ZrHfN2 in R-3m (on the lattice of YHfN2) was studied in HSE06 hybrid DFT, where its density of states within about 0.2 eV of the Fermi level equals 0.302 states/eV per atom and its mean Fermi velocity equals 8.312 10⁵ m/s.
ZnRuTi2 in P4/mmm (-1% [001] uniaxial strain) was studied in r2SCAN meta-GGA, where its density of states within about 0.2 eV of the Fermi level equals 0.394 states/eV per atom, its mean Fermi velocity equals 3.397 10⁵ m/s, its energy relative to the unstrained cell equals 0.582 meV/atom and its uniaxial stress, positive in tension equals -1.339 GPa.
CrV4 in R-3m (strained +2.25% in shear between [11-20] and [0001]) was studied in DFT (PBEsol), where its density of states within about 0.2 eV of the Fermi level equals 1.369 states/eV per atom, its energy relative to the unstrained cell equals 1.664 meV/atom and its shear stress equals 1.747 GPa.
YAu in P63/mmc was studied in DFT-LDA, where its density of states within about 0.2 eV of the Fermi level equals 0.633 states/eV per atom.
AuNiTe2 in R-3m was studied in DFT (PBEsol), where its density of states within about 0.2 eV of the Fermi level equals 0.619 states/eV per atom, its mean Fermi velocity equals 6.917 10⁵ m/s, its shear modulus (Hill average) equals 20.01 GPa, its Young's modulus (Hill average) equals 56.24 GPa, its elastic constant C11 equals 128.5 GPa and its elastic constant C12 equals 69.29 GPa.
Cu2CaAs2 in P-3m1 was studied in r2SCAN meta-GGA, where its density of states within about 0.2 eV of the Fermi level equals 0.577 states/eV per atom, its Drude plasma energy (mean over directions) equals 4.322 eV, its Drude plasma energy (in the basal plane) equals 4.901 eV, its Drude plasma energy (along c) equals 2.827 eV, its resistivity times mean free path, ρλ (mean over directions) equals 13.66 10⁻¹⁶ Ω m² and its resistivity times mean free path, ρλ (in the basal plane) equals 10.53 10⁻¹⁶ Ω m².
Ru4Mo3Ti in P-6m2 was studied in WC, where its density of states within about 0.2 eV of the Fermi level equals 1.110 states/eV per atom.
Within HSE06 hybrid DFT, NiRhRu2 in P2/m (remark: doubtful: the average over energy may be far from the value at the Fermi level itself, and can even change the other way) is found to have a density of states within about 0.2 eV of the Fermi level of 0.868 states/eV per atom.
AlGa2As3 in P-3m1 was studied in r2SCAN meta-GGA, where its density of states within about 0.2 eV of the Fermi level equals 0.465 states/eV per atom, its Drude plasma energy (mean over directions) equals 6.840 eV, its Drude plasma energy (in the basal plane) equals 6.897 eV, its Drude plasma energy (along c) equals 6.723 eV, its resistivity times mean free path, ρλ (mean over directions) equals 9.475 10⁻¹⁶ Ω m² and its resistivity times mean free path, ρλ (in the basal plane) equals 9.348 10⁻¹⁶ Ω m².
Y3GaN in Pm-3m (+1.6% uniaxial strain along [001]) was studied in r2SCAN meta-GGA, where its density of states within about 0.2 eV of the Fermi level equals 0.374 states/eV per atom, its Drude plasma energy (mean over directions) equals 3.229 eV, its Drude plasma energy (in the basal plane) equals 3.200 eV, its Drude plasma energy (along c) equals 3.285 eV, its resistivity times mean free path, ρλ (mean over directions) equals 22.51 10⁻¹⁶ Ω m² and its resistivity times mean free path, ρλ (in the basal plane) equals 22.91 10⁻¹⁶ Ω m².
GaLaGe in P6/mmm was studied in DFT (PBEsol), where its density of states within about 0.2 eV of the Fermi level equals 0.294 states/eV per atom, its shear modulus (Hill average) equals 50.16 GPa, its Young's modulus (Hill average) equals 122.5 GPa, its elastic constant C11 equals 148.2 GPa, its elastic constant C12 equals 52.96 GPa and its elastic constant C13 equals 40.41 GPa.
Within DFT (PBEsol), ZnCdSr in P4/nmm is found to have a density of states within about 0.2 eV of the Fermi level of 0.655 states/eV per atom, a shear modulus (Hill average) of 17.29 GPa, a Young's modulus (Hill average) of 44.75 GPa, an elastic constant C11 of 54.46 GPa, an elastic constant C12 of 23.19 GPa and an elastic constant C13 of 30.10 GPa.
In2CuAgAu2 in C2 was studied in DFT (PBEsol), where its density of states within about 0.2 eV of the Fermi level equals 0.252 states/eV per atom.
Within DFT-LDA, ScGd3O in Pm-3m (biaxially strained by +2.4% in the (001) plane) (remark: not the ground state) is found to have a density of states within about 0.2 eV of the Fermi level of 1.180 states/eV per atom, a spin polarisation near the Fermi level of -30.47 % and a largest spin moment on one atom of 6.935 μB.
Within DFT-LDA, Pd2TiHf3 in P4mm (-2.4% (001) biaxial strain, out-of-plane dimension fixed) is found to have a density of states within about 0.2 eV of the Fermi level of 0.626 states/eV per atom, an energy relative to the unstrained cell of 23.97 meV/atom and a mean in-plane stress, positive in tension of -9.532 GPa.
InPd3 in Pm-3m (+2% [001] uniaxial strain) was studied in mBEEF, where its density of states within about 0.2 eV of the Fermi level equals 0.774 states/eV per atom, its mean Fermi velocity equals 3.724 10⁵ m/s, its energy relative to the unstrained cell equals -0.362 meV/atom and its uniaxial stress, positive in tension equals 0.788 GPa.
Within HSE12s, Pt3Au in Pmmm (constrained to the RhPt3 lattice) is found to have a density of states within about 0.2 eV of the Fermi level of 0.882 states/eV per atom and a mean Fermi velocity of 4.430 10⁵ m/s.
Pb4CGe3 in P-4m2 (biaxially strained by -3% in the (001) plane) was studied in r2SCAN meta-GGA, where its density of states within about 0.2 eV of the Fermi level equals 0.208 states/eV per atom, its energy relative to the unstrained cell equals 11.03 meV/atom and its mean in-plane stress, positive in tension equals -2.140 GPa.
Within rev-vdW-DF2, PdBaAsO6 in P312 is found to have a density of states within about 0.2 eV of the Fermi level of 0.646 states/eV per atom.
Within LDA (VWN), AlAg3 in Pm-3m (constrained to the Ag3In lattice) is found to have a density of states within about 0.2 eV of the Fermi level of 0.330 states/eV per atom and a mean Fermi velocity of 10.99 10⁵ m/s.
Within TPSS, vanadium monoxide in R-3m is found to have a density of states within about 0.2 eV of the Fermi level of 0.700 states/eV per atom and a mean Fermi velocity of 4.582 10⁵ m/s.
MnP-type tungsten phosphide was studied in DFT (PBEsol), where its density of states within about 0.2 eV of the Fermi level equals 0.402 states/eV per atom.
SnNi6Ta in P4/mmm was studied in DFT (PBEsol), where its density of states within about 0.2 eV of the Fermi level equals 0.569 states/eV per atom, its shear modulus (Hill average) equals 94.64 GPa, its Young's modulus (Hill average) equals 247.2 GPa, its elastic constant C11 equals 309.9 GPa, its elastic constant C12 equals 165.7 GPa and its elastic constant C13 equals 166.3 GPa.
titanium monoselenide in P63/mmc (+0.5% [0001] uniaxial strain) was studied in LDA (VWN), where its density of states within about 0.2 eV of the Fermi level equals 0.558 states/eV per atom and its mean Fermi velocity equals 2.481 10⁵ m/s.
TaScC2 in R-3m was studied in r2SCAN meta-GGA, where its density of states within about 0.2 eV of the Fermi level equals 0.125 states/eV per atom, its Drude plasma energy (mean over directions) equals 3.718 eV, its Drude plasma energy (in the basal plane) equals 3.772 eV, its Drude plasma energy (along c) equals 3.607 eV, its resistivity times mean free path, ρλ (mean over directions) equals 25.78 10⁻¹⁶ Ω m² and its resistivity times mean free path, ρλ (in the basal plane) equals 25.25 10⁻¹⁶ Ω m².
Ti2S2SeTe in P3m1 was studied in r2SCAN meta-GGA, where its density of states within about 0.2 eV of the Fermi level equals 0.289 states/eV per atom.
AgSr2 in Pnnm (at 2 gigapascals) was studied in r2SCAN+SOC, where its density of states within about 0.2 eV of the Fermi level equals 0.688 states/eV per atom.
Within HSEsol, InScDy2O in P4/mmm (remark: doubtful) is found to have a density of states within about 0.2 eV of the Fermi level of 0.433 states/eV per atom.
Within DFT (PBEsol), GaPt5P in P4/mmm (-3% [110] uniaxial strain) is found to have a density of states within about 0.2 eV of the Fermi level of 0.189 states/eV per atom, an energy relative to the unstrained cell of 15.72 meV/atom and a uniaxial stress, positive in tension of -11.73 GPa.
Within r2SCAN meta-GGA, MoVSi2C4 in P3m1 (at 4 gigapascals) is found to have a density of states within about 0.2 eV of the Fermi level of 0.423 states/eV per atom.
Mn3Ge in I4/mmm (biaxially strained by -1% in the (100) plane) was studied in DFT-LDA (remark: not the ground state), where its density of states within about 0.2 eV of the Fermi level equals 1.123 states/eV per atom, its mean Fermi velocity equals 2.153 10⁵ m/s, its spin polarisation near the Fermi level equals 7.87 % and its largest spin moment on one atom equals 1.450 μB. As measured, unstrained Mn3Ge (D0_22, I4/mmm) has an ordered moment of 1.9 μB (for Mn, 298 K, composition Mn3.4Ge, site II).
Within r2SCAN-L, AlCu2Ru in Pmmm is found to have a density of states within about 0.2 eV of the Fermi level of 0.350 states/eV per atom and a mean Fermi velocity of 5.024 10⁵ m/s.